Simulation summary

Crystal; Symmetry; System; Method; Remark; Density of states N(E) averaged over approximately EF ± 0.4 eV [states/eV per atom]
B2 AlIr; #221; substitutional Mg impurity at the Al site (Mg_Al), 1 in 16; DFT-PBEsol; -; 0.228
orthorhombic Al3Hf4; #65; neutral Hf vacancy (V_Hf) (15-fold site), 28-atom cell; LAK; -; 0.560
CmPd3; Pm-3m; neutral Pd-on-Cm antisite, 32-atom cell; AM05; doubtful; 0.764
tetragonal Au3PdZr2; #99; neutral Pd-on-Au antisite (Pd_Au) (next to 5 Au and 5 Zr), 24-atom cell; DFT-HSE06; -; 0.290
Ta3W4Mo2; P-3m1; neutral Ta-on-W antisite (next to 3 Mo, 4 Ta and 1 W), 36-atom cell; DFT-HSE06; -; 0.455
Y2Pt3AgGe4; P-4m2; -; rMS-RPBEl; -; 0.411
triclinic Mo3TaSe6Te2; #1; neutral Mo interstitial (Mo_i), 24-atom cell; DFT-HSE06; doubtful: the cells may differ in a second way, such as a distortion that only some of them made, so their differences needn't come from the stated change; 0.118
rhombohedral MoNb4S10; #160; -; r²SCAN+D3(BJ); -; 0.566
HfZrPd2Cu2Al2; P-4m2; neutral Al-on-Cu antisite, 32-atom cell; DFT-r2SCAN; -; 0.306
rock-salt ScN; Fm-3m; Re substituting for Sc, 3.7% Re; rMS-RPBEl; doubtful: the cells may be in different spin or electronic states, so their differences needn't come from the stated change; 0.121
La4Bi2AsN2; C2/m; Sb substituting for Bi, 1 in 6; rev-vdW-DF2; -; 0.349
monoclinic PdPt5Te12; #12; -; rVV10; -; 0.419